According to r2SCAN+rVV10, a surface Zn atom (bonded to 3 O and 2 F; 1.4 Å below the adsorbate-free surface's top heavy atom) beside intact adsorbed EtSH on fluorinated wurtzite ZnO(10-10) slab, 11.9 F per nm² (at a coverage of 0.75/nm²) (remark: the surface is metastable, as it has a lower form; a bond of the surface opens) has a shortest Zn–O bond of 1.94 Å, a d_max(Zn–O) of 2.27 Å, a shortest Zn–F bond of 1.99 Å and a d_max(Zn–F) of 2.06 Å.